Computed values

CO$_2$* → CO* + O* on Ru(0001) at a CO precoverage of 9.8 nm⁻² (slab area 1.02 × 10⁻¹⁴ cm² per cell) was studied in optB88-vdW//rev-vdW-DF2 (remark: the same calculation in rev-vdW-DF2 missed its lab check on clean surfaces' barriers; the barrier may be too high, as the path starts above the reactants' lowest state; any barrier to entering the layer is left out), where its transition-state energy relative to the gas-phase reactant equals 0.24 eV.
the bond-breaking step NH$_3$* → NH$_2$* + hydrogen adatom on molybdenum (110) with a preadsorbed CO density of 7.1 nm⁻² (slab area 1.12 × 10⁻¹⁴ cm² per cell) was studied in optB88-vdW//rev-vdW-DF2 (remark: the same calculation in rev-vdW-DF2 missed its lab check on clean surfaces' barriers; the layer rearranges into a higher form than its reference, and a lower one may exist; any barrier to entering the layer is left out), where its transition-state energy relative to the gas-phase reactant equals -0.38 eV.
the reaction Rh(acac)3* → Rh(CH3C(O)CHC(CH2)O)(acac)2* + H* on Rh(111) precovered with 5.1 H per nm² (1.57 nm² cell, acac: acetylacetonate) was studied in rev-vdW-DF2 (remark: this method missed its lab check on clean surfaces' barriers; any barrier to entering the layer is left out), where its transition-state energy relative to the gas-phase reactant equals -1.91 eV.